Simulation summary

r2SCAN gives Ta2Al3 (#12) a reflectance (450 nm) of 48 %, a reflectance (550 nm) of 51 %, a reflectance (633 nm) of 53 % and a reflectance (650 nm) of 54 %.
r2SCAN gives Sr3Mg2Au3Sn (#38) a reflectance (450 nm) of 52 %, a reflectance (550 nm) of 57 %, a reflectance (633 nm) of 60 % and a reflectance (650 nm) of 60 %.